DFT results

amorphous AlF3, reaction Al* + F* + H(Me2amd)(g) → Al(Me2amd)* + HF(g) (Me2amd = N,N'-dimethylacetamidinate) at a top Al atom (originally bonded to 5 F), 1.39 nm² cell by ωB97M-V//r2SCAN+rVV10 (remark: not checked against measurements; one site of one small amorphous model) => reaction energy ΔE for taking up the ligand -0.03 eV
clean ruthenium (0001) surface, tricarbonyl(trimethylenemethane)ruthenium adsorbed on a full inhibitor layer of 1-hexyne (bound by BuCCH → C6H9* + ½ H2; 6.3 per nm²), A = 1.57 nm² per cell by r2SCAN+rVV10 (remark: not checked against measurements) => non-dissociative adsorption energy (negative if bound) -0.38 eV
cubic gallium monoarsenide, Bi substituting for Ga (Bi_Ga) by DD-RSH-CAM => closest bismuth–arsenic distance, charge state +2 2.67 Å, displacement of Bi from the lattice site in charge state +2 0.09 Å, closest bismuth–arsenic distance, charge state +1 2.70 Å, displacement of Bi from the lattice site in charge state +1 0.03 Å, closest bismuth–arsenic distance, charge state 0 2.72 Å, displacement of Bi from the lattice site in charge state 0 0.44 Å
lithium adatom on the aluminum/lithium-terminated (110) face of L1_2-ordered Al3Li, surface reconstructed within the as-cleaved cell, lowest-energy structure found by r2SCAN + transition-state theory with r2SCAN vibrations (remark: this method missed its lab check on pure metals' adatoms; this form of the face wouldn't be stable in equilibrium) => log10 of the defect diffusion coefficient in cm²/s at 300 °C perpendicular to [001] -6.3
InGaZnO4 (amorphous), O atom (bonded to 1 In, 1 Ga and 1 Zn; 3.73 Å from the defect) at an O vacancy (charge +2; the missing O was bonded to 1 Ga and 2 Zn; nearest metals Zn at 2.0 Å, Zn at 2.0 Å, Ga at 2.6 Å, Ga at 2.9 Å and In at 3.7 Å) by r²SCAN (remark: not checked against measurements; a learned potential made the glass; includes a lasting rearrangement of the glass; without the cell's charged background, about 0.2 eV higher per unit of positive charge; with the core hole its sign may differ) => initial-state chemical shift of the O 1s binding energy from its mean in the defect-free film 0.27 eV, initial-state O 1s core-level binding energy shift relative to the same atom in the defect-free structure -0.12 eV
diamond cubic Si (space group Fd-3m), Pt on Si's site next to interstitial O, charge +1, spin 1/2, about Cs symmetry, nucleus: Si with 4 Si at 2.35 to 2.36 Å, 5.84 Å from the atom with the most spin, mean of 2 alike by HSE06 (remark: probably depends on the cell's size; the isotropic part lacks core polarization) => smallest-magnitude principal value of the ²⁹Si hyperfine tensor -5.65 MHz, ²⁹Si hyperfine parameter A_2 (principal values ordered by magnitude) -6.03 MHz, ²⁹Si HF tensor principal value A_ii (largest in magnitude) -15.9 MHz
a-In–Ga–Zn–O with cation ratio In:Ga:Zn = 10:1:1, O atom (bonded to 3 In at 2.10 to 2.19 Å), melt-quench model no. 2, without defects by LAK on r2SCAN geometries (remark: such values missed their lab check; a learned potential made the glass) => ¹⁷O NMR quadrupolar coupling parameter C_Q 3.67 MHz
amorphous Ta2O5 with 4.7 OH/nm², reaction O-H* + Hf(NMe2)4 → O-Hf(NMe2)3* + HNMe2 (Hf(NMe2)4 = tetrakis(dimethylamido)hafnium) at a full inhibitor layer of bis(dimethylamino)dimethylsilane (bound by SiMe2(NMe2)2 + H* → SiC4H12N* + C2H7N; 3.1 per nm²), less one molecule per cell,, A = 1.27 nm² per cell by HSE06-D3(BJ)//r2SCAN+rVV10 (remark: not checked against measurements; from a constrained structure, not a true saddle; one patch of a glass that a learned potential made; the slab has a lower form) => transition-state energy referenced to the reactants at infinite separation -0.72 eV, activation energy from the adsorbed state 0.24 eV
α-cristobalite SiO2(101) with 4.9 F per nm², etch step (*O)SiF3 + COF2(g) → *OCOF + SiF4(g) (COF2 breaking the last Si-O back bond; once the site has reacted with 2 HF), 1.63 nm² cell by r2SCAN+rVV10 => post-reaction outward dipole of the simulation cell minus that of the pre-reaction surface (any gas-phase product excluded) -0.24 e Å
Al3Zr (zirconium trialuminide) (space group No. 139), Zr antisite on the Al site (Zr_Al), Al on 4e sites, Al3Zr prototype (D0_23) by r2SCAN + defect scattering theory (remark: not checked against measurements) => average residual resistivity per at.% over crystal directions, dilute limit 27.7 μΩ cm per at.%, dilute-limit defect resistivity per at.% for current along a 22.2 μΩ cm per at.%, c-axis residual resistivity per atomic percent in the dilute limit 38.8 μΩ cm per at.%
AlF⁺ + F + 2e⁻ channel in electron ionization of gaseous AlF2 by B2GP-PLYP-D3(BJ)//ωB97X-D3(BJ) (remark: not checked against measurements) => thermodynamic threshold (T = 0 K) 14.12 eV
the gas-phase dissociation SiMeCl⁺ → SiMe⁺ + Cl by ωB97M-V//ωB97X-D3(BJ) (remark: not checked against measurements) => E_diss at 0 K 2.86 eV
gaseous SnMe2I2, name: diiododimethyltin by r2SCAN-D4//ωB97X-D3(BJ) (remark: not checked against measurements) => ionisation energy (vertical) 8.77 eV, IP_ad (cation rearranges during geometry optimization) 8.52 eV, AEA 1.68 eV
monoclinic hafnium(IV) oxide, B interstitial defect (B_i), overall spin moment 1 μB when the defect charge is -2, 0 μB when it is -3, metastable arrangement when it is -2 by r²SCAN (remark: one charge is never the lowest (negative U); such values missed their lab check) => lattice relaxation energy in charge state -2, starting from the relaxed structure of charge state -3 0.87 eV, S (q = -2, from the q = -3 geometry) 26, ħω_eff, charge state q = -2, along the -2/-3 configuration coordinate 26 meV, lattice relaxation energy in charge state -3, starting from the relaxed structure of charge state -2 0.85 eV, S (q = -3, from the q = -2 geometry) 24, ħω_eff, charge state q = -3, along the -2/-3 configuration coordinate 27 meV
aqueous cleavage of the Ge-O bond of GeF3-OSiH3 (a cluster model of SiGe's oxide) by H2O2 (keeping its O-O bond), associative attack at 1 molar etchant, with 3 more water molecules included explicitly by ωB97M-V/C-PCM//B3LYP-D4 (remark: this method missed its lab check) => ΔG‡ at 25 °C (maximum rise in G from the reactants or any prior on- or off-path minimum) 49.3 kJ mol⁻¹, base-10 logarithm of the per-bond Eyring rate in s⁻¹ at 25 °C and an etchant concentration of 1 mol L⁻¹ 4.2
Cl loss from MoO2Cl* to give MoO2* and Cl* on the Si-terminated (10-11) facet of hexagonal-phase MoSi2 by optB88-vdW//rev-vdW-DF2 (remark: the same calculation in rev-vdW-DF2 missed its lab check) => forward activation barrier from the adsorbed reactant 0.61 eV
gas-phase reaction Nb(NMe2)5 + H2O → Nb(NMe2)4(OH) + HNMe2 by transition-state theory on r2SCAN-D4//PBE0-D3(BJ) (remark: not checked against measurements; the reactants first form a complex; the barrier from the reactants' complex may be much higher) => log10 of the rate per molecule in s⁻¹ at a co-reactant partial pressure of 100 Pa and 200 °C 3.1, log10 of the rate per molecule in s⁻¹ at a co-reactant partial pressure of 100 Pa and 300 °C 2.9, log10 of the rate per molecule in s⁻¹ at a co-reactant partial pressure of 100 Pa and 400 °C 2.7
CH3CH2C(C)O(a) → CH3CHC(C)O(a) + H(a) on the Mo(321) facet by harmonic transition-state theory on r2SCAN+rVV10//rev-vdW-DF2 (remark: the same calculation in rev-vdW-DF2 missed its lab check on barriers) => base-10 logarithm of the forward reaction rate constant in s⁻¹ at 200 °C 8.6, base-10 logarithm of the forward reaction rate constant in s⁻¹ at 300 °C 9.3, base-10 logarithm of the forward reaction rate constant in s⁻¹ at 400 °C 9.9, log10 k_b (s⁻¹ per site, unit coverages) at 300 °C 5.9
H at a subsurface interstitial site of Cu(111), 8 H* per cell, areal density 15.8 nm⁻², weakest-binding one moved to its minimum-energy site in the first 2.15 Å under the surface, other H* staying adsorbed by BEEF-vdW on rescaled rev-vdW-DF2 geometries (remark: the same calculation in rev-vdW-DF2 missed its lab check on pure metals; metastable, as a structure with another adatom moved lies lower) => energy referenced to hydrogen adsorbed on the surface 0.33 eV
tetragonal Hf0.25Zr0.75O2:Ce (P42/nmc, Ce at 6.25% of cations), fully relaxed Zr23Hf7Ce2O64 supercell, one special quasi-random structure by PBEsol => pseudocubic lattice parameter, shortest axis 5.084 Å, intermediate-length cell edge in the pseudocubic setting 5.088 Å, long-axis lattice parameter of the pseudocubic cell 5.189 Å
yttrium-doped GaN, hexagonal BN-like polymorph with planarity enforced, 33.3% cation-site doping, fully relaxed Ga32Y16N48 supercell, one special quasi-random structure by PBEsol (remark: not checked against measurements) => energy relative to the wurtzite phase 225.7 meV per formula unit
the gas-phase dissociation Sc(SiH3)Cl2⁺ (rearranged) → ScCl2 + SiH3⁺ by ωB97M-V//ωB97X-D3(BJ) (remark: not checked against measurements; unsure, as CCSD(T) disagrees) => E_diss at 0 K 2.52 eV
gaseous CuCl(NMe3), name: chloro(trimethylamine)copper by B2GP-PLYP-D3(BJ)//ωB97X-D3(BJ) (remark: not checked against measurements; the ion is at best metastable; a dipole-bound anion wouldn't show in this basis) => AEA -0.58 eV
an isolated pair of neutral He and Ta atoms, lowest electronic state found, relative to the separate atoms by scalar-relativistic ωB97M-V (remark: not checked against measurements; lacks spin-orbit coupling, which matters here) => interaction energy ΔE_int at 3.25 Å 0.031 eV
β-Si3N4(0001) with 6.0 NH2 and 6.0 NH per nm², band of the Si-N stretch of NH2 bonded to Si (mixed with the motion of the slab's own bonds; one mode per cell) at the reacting site before the step N-H* + Si(nPr)Cl3 → N-Si(nPr)Cl2* + HCl, 1.5 nm² cell by r2SCAN+rVV10 => mean bond distance of the stretching bonds 1.728 Å, Cartesian harmonic force constant k coupling the two atoms along their bond 20.2 eV/Å², proportion of the band due to the named motion 63 %
bixbyite diindium trioxide, In vacancy (V_In), In site type: 6 × O at mean 2.19 Å, spin polarization 3 μB at q = +2 and 2 μB at q = +1 by DD-r2SCAN (remark: the same atoms are lower as another defect; the spin is unsure; such values missed their lab check) => vertical optical emission energy, conduction band to defect, charge +2 before capture 1.21 eV, vertical photoionization energy for electron emission from charge state +1 3.44 eV
ionizing electron–molecule collision e + Co(NH2) → NH2 + Co⁺ + 2e in the gas phase by ωB97M-V//ωB97X-D3(BJ) (remark: not checked against measurements; spin-contaminated) => thermodynamic threshold (T = 0 K) 10.24 eV
an isolated pair of neutral Pd and Os atoms, lowest electronic state found, the interaction energy over the bare nuclei's repulsion by scalar-relativistic r2SCAN (remark: not checked against measurements) => screening function at r = 0.4 Å 0.0623, screening function at r = 0.45 Å 0.0485, screening function at r = 0.5 Å 0.0382, screening function at r = 0.6 Å 0.0248, screening function at r = 0.7 Å 0.0166, screening function at r = 0.8 Å 0.0110
gas-phase ligand exchange NiCp2 + AlH3 → NiHCp + AlH2Cp by ωB97M-V//ωB97X-D3(BJ) => κ_Eck at 100 °C for the highest-lying TS 1, κ_Eck at 200 °C for the highest-lying TS 1, κ_Eck at 300 °C for the highest-lying TS 1, κ_Eck at 400 °C for the highest-lying TS 1
amorphous Ga-Zn oxide (Ga:Zn = 1:1), O atom (of those within 4 Å) whose 1s level changes most at an O vacancy (charge +2) by r2SCAN ΔSCF (remark: not checked against measurements; a learned potential made the glass; some sites include a lasting rearrangement of the glass) => 1-sigma scatter of the oxygen 1s core-electron binding energy shift (ΔCEBE) across 8 sites 0.73 eV
N2O on the bare cobalt (0001) surface, non-dissociative adsorption, θ = 1.19 nm⁻² by r2SCAN+rVV10 (remark: at best metastable, as a reacted form is lower in r2SCAN+rVV10) => net charge of the adsorbed species by Bader partitioning -1.28 e, change in work function on adsorption (ΔΦ) 0.39 eV, absolute value of the Hirshfeld magnetic moment on the adsorbate 0.13 Bohr magnetons
the gas-phase reaction SnCl3(OSiMe3) → SnCl3 + OSiMe3 by a collision-limit estimate on ωB97M(2)//PBE0-D3(BJ) (remark: not checked against measurements) => log10 of the upper-bound first-order rate constant (s⁻¹) in the high-pressure limit at 200 °C -23.7, log10 of the upper-bound first-order rate constant (s⁻¹) in the high-pressure limit at 300 °C -16.1, log10 of the upper-bound first-order rate constant (s⁻¹) in the high-pressure limit at 400 °C -10.8